When Na2CdBr4 (Cmmm) is calculated with r2SCAN meta-GGA, the electron effective mass is 0.39 mₑ.

When ReAlSn (P4/nmm) is calculated with r2SCAN meta-GGA (remark: doubtful: the gap is so narrow that the bands may be inverted), the electron effective mass is 0.49 mₑ.

When K₂SnHfSe₄ (potassium tin hafnium selenide) (P2/m, no. 10) is calculated with r2SCAN meta-GGA (remark: doubtful: the gap is so narrow that the bands may be inverted), the electron effective mass is 0.57 mₑ.

We ran GGA-PBEsol on K2MgSiTe4 (I-4) and found that its electron effective mass is 0.95 mₑ.

When Ca₂PbTe₃ (calcium lead telluride) (P3̄m1, no. 164) is calculated with TASK (remark: doubtful), the electron effective mass is 0.36 mₑ.

When ordered ZnS₀.₄Se₀.₂Te₀.₄ (Cm, no. 8) is calculated with TASK, the electron effective mass is 0.18 mₑ.

When YSeCl (F-43m) is calculated with GGA-PBEsol, the electron effective mass is 0.71 mₑ.

We ran GGA-PBEsol on CsLiCdSe2 (I-4m2) and found that its electron effective mass is 0.18 mₑ.

We ran r2SCAN meta-GGA on KNa2AuSe2 (Pnnm) and found that its electron effective mass is 0.86 mₑ.

When Ba5Se4Te (Immm) is calculated with HLE16 (remark: doubtful), the electron effective mass is 0.62 mₑ.

We ran DFT-LDA on FrCsAt₂ (P4/mmm, no. 123) and found that its electron effective mass is 0.20 mₑ.

We ran DFT-LDA on Ga3Al2As2Sb3 (R3m) (remark: doubtful: the gap is so narrow that the bands may be inverted) and found that its electron effective mass is 0.04 mₑ.

When GaAl₅P₃As₃ (Pmm2, no. 25) is calculated with GGA-PBEsol (remark: doubtful), the electron effective mass is 0.31 mₑ.

When ordered AlP₀.₂₅As₀.₂₅Sb₀.₅ (I4̄, no. 82) is calculated with r2SCAN meta-GGA, the electron effective mass is 0.32 mₑ.

We ran GGA-PBEsol on ordered Ba₀.₅Sr₀.₅Te (R3m, no. 160) and found that its electron effective mass is 0.47 mₑ.

We ran mTASK on Sr₃In₂O₅Se (P4/mmm, no. 123) and found that its electron effective mass is 0.25 mₑ.

We ran r2SCAN meta-GGA on NaLi₂Sb (sodium lithium antimonide) (R3m, no. 160) and found that its electron effective mass is 0.20 mₑ.

When AgZnSH (R3̄m, no. 166) is calculated with GGA-PBEsol, the electron effective mass is 0.56 mₑ.

We ran vdW-DF3-opt2 on ordered Zn₀.₅Cd₀.₅SiP₁.₅As₀.₅ (P1, no. 1) (remark: doubtful) and found that its electron effective mass is 0.49 mₑ.

When ordered AlAs₀.₅Sb₀.₅ (Pmn2₁, no. 31) is calculated with DFT-LDA, the electron effective mass is 0.21 mₑ.

We ran r²SCAN+D3(BJ) on InAlS₃ (indium aluminum sulfide) (Cmc2₁, no. 36) and found that its electron effective mass is 0.37 mₑ.

We ran TM on TlInSeCl6 (I-4) and found that its electron effective mass is 0.50 mₑ.

We ran HSE06 hybrid DFT on ordered PbS₀.₅Se₀.₂₅Te₀.₂₅ (C2/m, no. 12) (remark: doubtful) and found that its electron effective mass is 0.16 mₑ.

When La2YCu3O6 (C2/m) is calculated with r2SCAN meta-GGA (remark: doubtful), the electron effective mass is 0.75 mₑ.